Within DFT-r2SCAN, Li2NaSb (space group Fm-3m) (remark: doubtful: it includes the strain energy of another functional's geometry) is found to have a formation energy from the elements of -0.69 eV atom⁻¹.
In2GaAs3 (space group I-4m2) was studied in PET-OMAD-S (machine-learned potential), where its formation energy from the elements equals -0.22 eV atom⁻¹.
Within DFT-r2SCAN, SiSn (space group Imm2) is found to have a formation energy from the elements of 0.21 eV atom⁻¹.
Within DFT-r2SCAN, TaNbC (space group P3m1) is found to have a formation energy from the elements of -0.68 eV atom⁻¹.
HfSiC2 (space group R3m) was studied in DFT (LDA), where its formation energy from the elements equals -0.02 eV atom⁻¹.
Within SevenNet-0 (machine-learned potential), AgPdAuIn (space group P3m1) is found to have a formation energy from the elements of -0.13 eV atom⁻¹.
HfWN (space group P3m1) was studied in DFT-r2SCAN, where its formation energy from the elements equals -0.72 eV atom⁻¹.
CuRhMo2 (space group P4mm) was studied in PET-OMat-S (machine-learned potential), where its formation energy from the elements equals 0.11 eV atom⁻¹.
TiTaVC3 (space group I4mm) was studied in PET-OMat-S (machine-learned potential), where its formation energy from the elements equals -0.67 eV atom⁻¹.
D019 ZrNi3 was studied in DFT-PBEsol, where its formation energy from the elements equals -0.49 eV atom⁻¹.
Within DFT-PBEsol, AlHfCN (space group P3m1) is found to have a formation energy from the elements of -0.44 eV atom⁻¹.
Within DFT-r2SCAN, W2Nb (space group I4/mmm) is found to have a formation energy from the elements of -0.06 eV atom⁻¹.
Within DFT-PBEsol, MoSi3C4 (space group P3m1) is found to have a formation energy from the elements of 0.01 eV atom⁻¹.
RhAgMg2 (space group Fm-3m) was studied in DFT-PBEsol, where its formation energy from the elements equals -0.34 eV atom⁻¹.
Al3CuNi (space group P3m1) was studied in DFT-r2SCAN, where its formation energy from the elements equals -0.46 eV atom⁻¹.
Within DFT-r2SCAN, TaAlC2 (space group R-3m) is found to have a formation energy from the elements of -0.26 eV atom⁻¹.
defect chalcopyrite Ga2HgS4 was studied in DFT-PBEsol, where its formation energy from the elements equals -0.58 eV atom⁻¹.
Within DFT-PBEsol, Al3P2As (space group P3m1) is found to have a formation energy from the elements of -0.52 eV atom⁻¹.
SnAg2Au (space group P-6m2) was studied in r2SCAN+SOC (remark: doubtful: it includes the strain energy of another functional's geometry), where its formation energy from the elements equals 0.11 eV atom⁻¹.
Within SCAN, YB6 (space group Pm-3m) is found to have a formation energy from the elements of -0.45 eV atom⁻¹.
Within DFT-PBEsol, AlCo2Nb (space group P4/mmm) is found to have a formation energy from the elements of -0.38 eV atom⁻¹.
Au5Li (space group F-43m) was studied in PBE+D3(BJ) (remark: doubtful: it includes the strain energy of another functional's geometry), where its formation energy from the elements equals -0.08 eV atom⁻¹.
MgK2I4 (space group I4/mmm) was studied in DFT-r2SCAN, where its formation energy from the elements equals -1.57 eV atom⁻¹.
Within PET-OMat-S (machine-learned potential), Cu5Ca (space group P6/mmm) is found to have a formation energy from the elements of -0.13 eV atom⁻¹.